DFT results

* intermetallic Mg$_{3}$ScNi$_{4}$ (P4/mmm, no. 123), neutral magnesium monovacancy (next to 5 Mg, 8 Ni and 1 Sc), calculated in a cell of 32 atoms: DFT (LDA) (remark: doubtful: the average over energy may be far from the value at the Fermi level itself, and can even change the other way) density of states within about 0.4 eV of the Fermi level 0.541 states/eV per atom
* In$_{3}$S$_{4}$ (indium sulfide) (Cmmm, no. 65): DFT (LDA) density of states within about 0.4 eV of the Fermi level 0.138 states/eV per atom
* A15 Cr$_{3}$Rh: revTPSS density of states within about 0.4 eV of the Fermi level 1.434 states/eV per atom
* Au$_{4}$CdSb$_{3}$ (gold cadmium antimonide) (Cmmm, no. 65): DFT-PBEsol density of states within about 0.4 eV of the Fermi level 0.456 states/eV per atom
* TiPtTe$_{4}$ (titanium platinum telluride) (P$\bar{3}$m1, no. 164), platinum-site aluminum, site fraction 1/4: rev-vdW-DF2 density of states within about 0.4 eV of the Fermi level 0.490 states/eV per atom
* Pt$_{2}$B (platinum boride) (P6$_{3}$/mmc, no. 194): SOGGA11 density of states within about 0.4 eV of the Fermi level 0.492 states/eV per atom
* Pd (Fm$\bar{3}$m, no. 225), tantalum at a substitutional site, x_Ta = 3.7%: SCAN+rVV10 density of states within about 0.4 eV of the Fermi level 1.359 states/eV per atom
* intermetallic CaPb$_{3}$ (Pm$\bar{3}$m, no. 221), neutral calcium-on-lead antisite, calculated in a cell of 32 atoms: SCAN+rVV10 (remark: doubtful) density of states within about 0.4 eV of the Fermi level 0.507 states/eV per atom
* TiMo$_{3}$S$_{2}$Te$_{6}$ (Pm, no. 6), molybdenum-site iron (next to 2 S and 4 Te), site fraction 1/6: r²SCAN+rVV10 density of states within about 0.4 eV of the Fermi level 0.463 states/eV per atom, spin polarisation near the Fermi level 14.44 %, net spin moment of the cell 2.134 μB, largest spin moment on one atom 2.821 μB
* MgLa$_{2}$YO (magnesium lanthanum yttrium oxide) (P4/mmm, no. 123), neutral magnesium monovacancy, calculated in a cell of 40 atoms: DFT-PBEsol density of states within about 0.4 eV of the Fermi level 0.867 states/eV per atom
* Ca$_{3}$Ir$_{4}$Si$_{4}$ (calcium iridium silicide) (I$\bar{4}$2m, no. 121), iridium-site silver, site fraction 1/12: DFT-HSE06 density of states within about 0.4 eV of the Fermi level 0.282 states/eV per atom
* Ca6Pd5 (C2/m), Au substituting for Pd (site 1 of 3), 1 in 15: DFT-PBEsol density of states within about 0.4 eV of the Fermi level 0.391 states/eV per atom